Calculated properties

When MnNiPd3 (Cmcm, no. 63) is calculated with r2SCAN, the magnetic moment per atom is 0.00 μ_B/atom. When CuTcF7 (C2/c, no. 15) is calculated with r2SCAN, the electron effective mass for density of states calculations is 21 m₀, the effective density of states at the conduction band edge at room temperature is 2.4e+21 per cm³, the spacing of the two lowest conduction bands in the spin channel of the CBM is 0.78 eV, the effective hole mass is 6.5 m₀, the valence-band density-of-states effective mass is 8.5 m₀ and the 300 K effective density of valence-band states NV is 6.3e+20 per cm³. When BaYSn3 (Cmcm) is calculated with r2SCAN, the optical absorption per unit volume of a small spherical particle in water between 400 and 700 nm is 13 μm²/μm³ and the optical absorption per unit volume of a small spherical particle in water between 700 and 1350 nm is 6.2 μm²/μm³. When VPdAl2 (P4/mmm) is calculated with r2SCAN, the average Bader volume of V is 14.2 Å³, the average Bader volume of Pd is 21.0 Å³ and the average Bader volume of Al is 11.4 Å³. We ran r2SCAN on Pb(N3)Cl (P21/m, no. 11) and found that its electron effective mass for density of states calculations is 2.4 m₀, its effective density of states at the conduction band edge at room temperature is 9.5e+19 per cm³, its gap to the next-higher conduction band is 0.00 eV, its effective hole mass is 0.96 m₀, its valence-band density-of-states effective mass is 2.8 m₀ and its 300 K effective density of valence-band states NV is 1.2e+20 per cm³. When Ba8PdAgAu2 (P2/m) is calculated with r2SCAN, the V/N is 48.8 Å³ per atom. When LaPdPt (Imma, no. 74) is calculated with r2SCAN, the mean net atomic charge of La from Bader analysis is 1.46 e, the mean net atomic charge of Pd from Bader analysis is -0.53 e and the mean net atomic charge of Pt from Bader analysis is -0.94 e. When Mg12In6Al (R-3, no. 148) is calculated with r2SCAN, the nearest-neighbour Mg–Al distance is 2.88 angstrom, the closest Mg–Mg contact distance is 3.02 angstrom and the nearest-neighbour Mg–In distance is 3.03 angstrom.